DFT results

We ran r²SCAN on near-interface Si dangling bond (Si_3 back-bonds) with added NH2, Si2N2O on Si(001) (1.0 Å into the Si from interface 2) (remark: one site in one model; the site was built around H, so may be tight; a lower structure may be missing; the passivant also bonds to other atoms; its depth differs with its charge; not checked against measurements) and found that its passivation reaction energy (exothermic negative), exchanging atoms with N2 and H2 gas molecules, Fermi level at mid-gap of silicon is -1.59 eV and its reaction energy for passivation by NH3 with release of 1/2 H2 (E_F at Si mid-gap, negative = exothermic) is -0.60 eV.